amorphous mixed oxide of indium, gallium and zinc in the atomic proportions 1:3:2, Ga atom (with a share of the trapped electrons; neighbours O at 1.87, 1.98 and 1.99 Å; nearest metal Ga at 2.53 Å; 1.4 Å from the defect) at an O vacancy (charge 0; the missing O was bonded to 3 Ga; nearest metals Ga at 1.4 Å, Ga at 1.6 Å, Ga at 3.3 Å, Zn at 3.3 Å and Zn at 3.3 Å) by HSE06 on r2SCAN geometries (remark: such values missed their lab check; a learned potential made the glass) → quadrupole coupling C_Q of ⁷¹Ga -26.9 MHz, field-gradient asymmetry η 0.45
zincblende gallium(III) arsenide (F-43m), substitutional Ru impurity at the Ga site, overall spin moment 1 μB when the defect charge is 0, 2 μB when it is -1 by r2SCAN meta-GGA (remark: the spin is unsure) → mass-weighted displacement ΔQ between the charge states (0/-1) 2.48 amu^½ Å, largest displacement of an atom between the charge states (0/-1) 0.10 Å